| formula | space group | system | theory | remark | result |
|---|---|---|---|---|---|
| Ga$_{3}$AlPBi$_{3}$ | Pmm2, #25 | on the lattice of Ga3AlPSb3 | GGA-PBEsol | - | DOS near E$_{F}$ (about ±0.2 eV) 0.064 states/eV per atom |
| Sn5C4Ge | I-4 | - | DFT-LDA | - | formation enthalpy 0.79 eV per atom |
| Mg2Cd3SSe4 | R3m | - | r2SCAN0 | - | theoretical direct gap E$_{g}$,dir 2.973 eV |
| Ti$_{3}$Mo$_{4}$ | R$\bar{3}$m, #166 | - | r²SCAN | - | calculated density 7.917 g/cm^3; average nearest-neighbor distance ⟨d$_{NN}$⟩ 2.630 angstrom; unit-cell parameter a 4.470 angstrom; unit-cell edge length c 19.18 angstrom; average distance from the Ti site to its 14 nearest neighbors 2.923 angstrom |
| Ga$_{4}$Al$_{3}$P$_{7}$ | R3m, #160 | - | GGA-PBEsol | - | n$_{avg}$ (long-wavelength limit, mean over directions) 3.095 |
| ordered TaTiGe$_{0.5}$Si$_{0.5}$ | P4mm, #99 | on the lattice of Ta2V2GeSi | GGA-PBEsol | - | phonon-limited basal-plane resistivity at 300 K 13.63 μΩ·cm; ρ$_{c}$ (phonon-limited, 300 K) 35.42 μΩ·cm; dimensionless electron–phonon coupling λ$_{el}$-ph 0.283; electron mean free path (EMFP) at 300 K 7.489 nm |
| Ca4SeTe3 | Cmmm | - | GGA-PBEsol | - | static dielectric constant ε$_{0}$ 12.9 |
| LaSnN | P4/nmm, #129 | on the lattice of LaSnO | r²SCAN | doubtful | Drude plasma frequency for light polarized along c 1.604 eV; product of resistivity and electron mean free path along the c direction 62.31 10⁻¹⁶ Ω m² |
| CuAg | Fd$\bar{3}$m, #227 | on the lattice of PdAg | GGA-PBEsol | - | electron-phonon resistivity at 300 K 4.7 μΩ·cm |
| KCa2Cd2As3 | R-3m | - | r²SCAN | - | formation enthalpy -0.85 eV per atom |
| KNa$_{2}$BP$_{2}$ | I4/mmm, #139 | - | r²SCAN | doubtful | electron band mass 0.51 mₑ |
| K$_{2}$YBiS$_{4}$ | P2/m, #10 | +2.25% uniaxial strain along [100] | PET-OMAD-S (machine-learned potential) | - | elastic strain energy 2.814 meV/atom; uniaxial stress σ (positive in tension) 1.566 GPa |
| ordered Al$_{2}$Sn$_{0.5}$Si$_{0.5}$Se | I$\bar{4}$, #82 | - | HSE | doubtful: it includes the strain energy of another functional's geometry | alloy formation enthalpy from the I$\bar{4}$2d parent compounds Al$_{2}$SiSe and Al$_{2}$SnSe 12.09 meV/atom |
| SnPt2Se6 | P-3m1 | +1% biaxial strain in the (0001) plane | r2SCAN+D3(BJ) | without LO-TO splitting | highest Γ-point phonon frequency 256 cm^-1 |
| Ti$_{2}$AgAl$_{3}$ | Cmmm, #65 | +1.5% biaxial strain in the (010) plane, other dimensions held | HSE | - | theoretical bandgap 0.00 eV |
| Sr2AgHg | Amm2 | - | r²SCAN | without LO-TO splitting | highest Γ-point phonon frequency 117 cm^-1 |
| Mg2Cd3S3Te2 | R3m | - | GGA-PBEsol | - | formation enthalpy -0.73 eV per atom |
| Gd2Si2O7 | C2/m | - | r2SCAN+SOC | doubtful | m$_{h}$* (harmonic average over directions) 1.239 mₑ |
| Ba$_{2}$HfSe$_{4}$ | I4/mmm, #139 | +1.5% biaxial strain in the (001) plane, other dimensions held | GGA-PBEsol | - | elastic strain energy 4.883 meV/atom; mean biaxial stress (tension positive) 1.846 GPa |
| RbTe | Pbam | - | PBEsol+D4+SOC | - | theoretical direct gap E$_{g}$,dir 0.924 eV |
| ScS$_{2}$ | C2/m, #12 | - | r²SCAN | - | calculated density 3.069 g/cm^3; average nearest-neighbor distance ⟨d$_{NN}$⟩ 2.396 angstrom; unit-cell parameter a 8.568 angstrom; unit cell dimension b 3.970 angstrom; unit-cell edge length c 6.971 angstrom; conventional-cell β 95.24 ° |
| Zr$_{5}$Ir | Cmmm, #65 | - | GGA-PBEsol | - | formation enthalpy -0.26 eV per atom |
| Ba$_{4}$P$_{2}$O | Cmce, #64 | +1% biaxial strain in the (001) plane | B1WC | - | theoretical direct gap E$_{g}$,dir 1.667 eV; elastic strain energy 0.782 meV/atom; mean biaxial stress (tension positive) 0.590 GPa |
| lutetium monotelluride (LuTe) | P4/nmm, #129 | - | GGA-PBEsol | doubtful | electron-phonon resistivity at 300 K 36.9 μΩ·cm |